DFT results

CoSi2 (Fm-3m), (111) cleavage with Fe replacing Co atoms at the fracture plane, fluorite-type structure, 2.05 Fe per nm² or 1 per 4 primitive cells of the plane, neutral cell, cut between atomic planes 1.53 Å apart, with Si outermost on both sides
functional: PBEsol on rescaled r2SCAN geometries
remark: not checked against measurements; may be of another magnetic state
change in the rigid work of separation per Fe atom (from the pure crystal's): -0.07 eV
peak traction (in rigid separation, estimated at r2SCAN's peak opening): 29.0 GPa
relative change in the peak traction (from the pure crystal's, estimated at r2SCAN's peak opening): -0.4 %